Computed values

Calculations on the aqueous cleavage of the Ge-Si bond of Ge(OSiH3)(SiH3)2-SiH3 (a cluster model of SiGe under its native oxide) by F⁻ (3 further explicit waters, etchant at 1 mol/L, associative path) with r²SCAN-D4/SMD//B3LYP-D4 (remark: this method missed its lab check; the change with temperature is unreliable; ωB97M-V's barriers for Ge and SiGe are far above those from measured etch rates) yield a log10 of the Eyring rate per bond in s⁻¹ (80 °C, 1 mol/L of etchant) of -10.1.

With ωB97M-V/C-PCM//B3LYP-D4, we obtain for HCl-induced Si–H bond breaking in the silicon model cluster Si(SiH₃)₃–H in water (3 further explicit waters, etchant at 1 mol/L, its parts already together, direct path with no adduct) (remark: this method missed its lab check; the change with temperature is unreliable) a log10 of the Eyring rate per bond in s⁻¹ (80 °C, 1 mol/L of preassociated etchant) of -4.0.

With r²SCAN-D4/SMD//B3LYP-D4, we obtain for Si-Si bond cleavage by aqueous OH⁻ in the Si(OSiH₃)₃-SiH₃ cluster model of silicon beneath its native oxide (3 further explicit waters, etchant at 1 mol/L, associative path) (remark: this method missed its lab check; the change with temperature is unreliable) a log10 of the Eyring rate per bond in s⁻¹ (80 °C, 1 mol/L of etchant) of 5.6.

Calculations on the aqueous cleavage of the Si-O bond of Si(OH)2-O in the ring Si(OH)2O(SiH2O)4 (a cluster model of SiO2) by OH⁻ (3 further explicit waters, etchant at 1 mol/L, associative path) with r²SCAN-D4/SMD//B3LYP-D4 (remark: this method missed its lab check; the change with temperature is unreliable) yield a log10 of the Eyring rate per bond in s⁻¹ (80 °C, 1 mol/L of etchant) of 3.4.

Calculations on the aqueous oxidation of the Si-Si bond of SiH2-Si on an edge of a ten-atom cage cut from silicon and capped with H, as on a (100) face (a cluster model of silicon) by HO2⁻ (3 further explicit waters, etchant at 1 mol/L, multistep oxidation) with PBE0-D3(BJ)/SMD//B3LYP-D4 (remark: this method missed its lab check; the change with temperature is unreliable) yield a log10 of the Eyring rate per bond in s⁻¹ (80 °C, 1 mol/L of etchant) of 5.3.

With DLPNO-CCSD(T)/CBS//B3LYP-D4 plus ωB97M-V/SMD solvation, we obtain for the aqueous-phase reaction of HF with SiH₂(OH)-SiH(SiH₃)₂ (Si cluster model) that breaks the Si-Si bond (3 further explicit waters, etchant at 1 mol/L, associative path) (remark: this method missed its lab check; the change with temperature is unreliable) a log10 of the Eyring rate per bond in s⁻¹ (80 °C, 1 mol/L of etchant) of 0.3.

With LC-ωPBE-D3(BJ)/SMD//B3LYP-D4, we obtain for the aqueous cleavage of the Si-O bond of SiF2-O in the ring SiF2O(SiH2O)4 (a cluster model of SiO2) by H3PO4 (3 further explicit waters, etchant at 1 mol/L, associative path) (remark: this method missed its lab check; the change with temperature is unreliable) a log10 of the Eyring rate per bond in s⁻¹ (80 °C, 1 mol/L of etchant) of 4.0 and a log10 of the Eyring rate per bond in s⁻¹ (160 °C, 1 mol/L of etchant) of 3.6.

Calculations on the aqueous cleavage of the Si-N bond of Si(CH3)(NH2)2-NHSiH3 (a cluster model of SiCN) by HF (3 further explicit waters, etchant at 1 mol/L, associative path) with PBE0-D3(BJ)/SMD//B3LYP-D4 (remark: this method missed its lab check; the change with temperature is unreliable; probably overstates the barrier, as another protonated group would leave first; ωB97M-V's Si-N barriers are far below those from measured etch rates) yield a log10 of the Eyring rate per bond in s⁻¹ (80 °C, 1 mol/L of etchant) of 3.2.

With r²SCAN-D4/SMD//B3LYP-D4, we obtain for neutral Si–Ge bond hydrolysis in SiH₂(OH)–Ge(SiH₃)₃ (SiGe cluster model) in water (3 further explicit waters, in pure water, associative path) (remark: this method missed its lab check; the change with temperature is unreliable; ωB97M-V's barriers for Ge and SiGe are far above those from measured etch rates) a log10 of the Eyring rate per bond in s⁻¹ (80 °C, in pure water) of 4.3 and a log10 of the Eyring rate per bond in s⁻¹ (160 °C, in pure water) of 4.5.

Calculations on the wet-etch step in which aqueous OH⁻ breaks the Si-H bond of the silicon model cluster SiH(SiH₃)₂-H (no further explicit waters, etchant at 1 mol/L, associative path) with ωB97M-V/C-PCM//B3LYP-D4 (remark: this method missed its lab check; the change with temperature is unreliable; with so few waters the separated reactants lie too high, so the etchant seems too reactive) yield a log10 of the Eyring rate per bond in s⁻¹ (80 °C, 1 mol/L of etchant) of 7.0.

With ωB97M-V/C-PCM//B3LYP-D4, we obtain for Si–H bond scission by F⁻(aq) in the silicon model cluster SiH(SiH₃)₂–H (4 further explicit waters, etchant at 1 mol/L, associative path) (remark: this method missed its lab check; the change with temperature is unreliable) a log10 of the Eyring rate per bond in s⁻¹ (80 °C, 1 mol/L of etchant) of -4.9.

With ωB97M-V/C-PCM//B3LYP-D4, we obtain for Si-Si scission by OH⁻(aq) (Si model cluster: Si(OH)₃-SiH₃) (4 further explicit waters, etchant at 1 mol/L, associative path) (remark: this method missed its lab check; the change with temperature is unreliable) a log10 of the Eyring rate per bond in s⁻¹ (80 °C, 1 mol/L of etchant) of 4.7.

With ωB97M-V/C-PCM//B3LYP-D4, we obtain for the aqueous cleavage of the Si-Si bond of SiH(OSiH3)2-SiH3 (a cluster model of silicon's native oxide) by HF2⁻ (3 further explicit waters, etchant at 1 mol/L, associative path) (remark: this method missed its lab check; the change with temperature is unreliable; rough, as its top isn't a saddle) a log10 of the Eyring rate per bond in s⁻¹ (80 °C, 1 mol/L of etchant) of 2.0.

Calculations on the aqueous cleavage of the Si-H bond of Si(OH)-H on an edge of a ten-atom cage cut from silicon and capped with H, as on a (100) face (a cluster model of silicon) by HF (3 further explicit waters, etchant at 1 mol/L, associative path) with LC-ωPBE-D3(BJ)/SMD//B3LYP-D4 (remark: this method missed its lab check; the change with temperature is unreliable) yield a log10 of the Eyring rate per bond in s⁻¹ (80 °C, 1 mol/L of etchant) of 1.3.

Calculations on B–O scission by HF(aq) + H₃O⁺(aq) in borosilicate glass modeled as the B(OH)₂–OSi(OH)₃ cluster (3 further explicit waters, etchant at 1 mol/L, its parts already together, associative path) with LC-ωPBE-D3(BJ)/SMD//B3LYP-D4 (remark: this method missed its lab check; the change with temperature is unreliable) yield a log10 of the Eyring rate per bond in s⁻¹ (80 °C, 1 mol/L of preassociated etchant) of 3.7.

Calculations on the hydrolytic cleavage by liquid water of the Si–O bond in Si(NH₂)₂(OH)-OSiH₃ (a molecular model of SiO_xN_y) (3 further explicit waters, in pure water, associative path) with PBE0-D3(BJ)/SMD//B3LYP-D4 (remark: this method missed its lab check; the change with temperature is unreliable; probably overstates the barrier, as another protonated group would leave first) yield a log10 of the Eyring rate per bond in s⁻¹ (80 °C, in pure water) of 2.2 and a log10 of the Eyring rate per bond in s⁻¹ (160 °C, in pure water) of 3.7.

Calculations on W–O bond cleavage in WO₂(OH)-OWO₂OH (a cluster model of WO₃) by NH₃ in aqueous solution (3 further explicit waters, etchant at 1 mol/L, a path on which the metal first binds the new group) with PBE0-D3(BJ)/SMD//B3LYP-D4 (remark: this method missed its lab check; the change with temperature is unreliable; the metal has fewer neighbors than in many solids, so may react far more easily than its film; the metal may hold too few waters; ωB97M-V's barriers on metals are below measured ones; forms with a further bridge, which can be much lower, were left out) yield a log10 of the Eyring rate per bond in s⁻¹ (80 °C, 1 mol/L of etchant) of 1.5.

With DLPNO-CCSD(T)/CBS//B3LYP-D4 plus ωB97M-V/SMD solvation, we obtain for the aqueous reaction Si(OH)₃-OH + HF (Si-O bond cleavage) (3 further explicit waters, etchant at 1 mol/L, associative path) (remark: this method missed its lab check; the change with temperature is unreliable) a log10 of the Eyring rate per bond in s⁻¹ (80 °C, 1 mol/L of etchant) of 0.6.

Calculations on Si–Ge bond oxidation by peracetic acid in water (SiH₂F–GeH₃ cluster model of SiGe) (3 further explicit waters, etchant at 1 mol/L, multistep oxidation) with ωB97M-V/C-PCM//B3LYP-D4 (remark: this method missed its lab check; the change with temperature is unreliable; ωB97M-V's barriers for Ge and SiGe are far above those from measured etch rates) yield a log10 of the Eyring rate per bond in s⁻¹ (80 °C, 1 mol/L of etchant) of -0.9.

With PBE0-D3(BJ)/SMD//B3LYP-D4, we obtain for Si–Ge bond oxidation by peracetic acid in water (SiH(GeH₃)(OH)–GeH₃ cluster model of SiGe) (3 further explicit waters, etchant at 1 mol/L, multistep oxidation) (remark: this method missed its lab check; the change with temperature is unreliable; ωB97M-V's barriers for Ge and SiGe are far above those from measured etch rates) a log10 of the Eyring rate per bond in s⁻¹ (80 °C, 1 mol/L of etchant) of 0.7.

With LC-ωPBE-D3(BJ)/SMD//B3LYP-D4, we obtain for aqueous-phase scission of the germanium–oxygen bond in Ge(OH)₃-OGeH₃ (a molecular model for GeO₂) by the OH⁻ ion (3 further explicit waters, etchant at 1 mol/L, associative path) (remark: this method missed its lab check; the change with temperature is unreliable) a log10 of the Eyring rate per bond in s⁻¹ (80 °C, 1 mol/L of etchant) of 5.5.

With LC-ωPBE-D3(BJ)/SMD//B3LYP-D4, we obtain for the aqueous cleavage of the Ga-As bond of Ga(OH)2(H2O)-AsH2 (a cluster model of GaAs) by acid hydrolysis with H3O⁺ (4 further explicit waters, etchant at 1 mol/L, hydrolysis) (remark: this method missed its lab check; the change with temperature is unreliable; the metal has fewer neighbors than in many solids, so may react far more easily than its film; the metal may hold too few waters; ωB97M-V's barriers on metals are below measured ones) a log10 of the Eyring rate per bond in s⁻¹ (80 °C, 1 mol/L of etchant) of 3.6 and a log10 of the Eyring rate per bond in s⁻¹ (160 °C, 1 mol/L of etchant) of 5.2.

Calculations on the aqueous cleavage of the P-O bond of PO(OH)2-OPO(OH)2 (a cluster model of phosphosilicate glass) by F⁻ (3 further explicit waters, etchant at 1 mol/L, associative path) with ωB97M-V/C-PCM//B3LYP-D4 (remark: this method missed its lab check; the change with temperature is unreliable) yield a log10 of the Eyring rate per bond in s⁻¹ (80 °C, 1 mol/L of etchant) of 1.8.

Calculations on the aqueous cleavage of the Si-O bond of Si(OPO(OH)2)(OSiH3)2-OSiH3 (a cluster model of SiO2) by OH⁻ (3 further explicit waters, etchant at 1 mol/L, associative path) with LC-ωPBE-D3(BJ)/SMD//B3LYP-D4 (remark: this method missed its lab check; the change with temperature is unreliable) yield a log10 of the Eyring rate per bond in s⁻¹ (80 °C, 1 mol/L of etchant) of 6.4.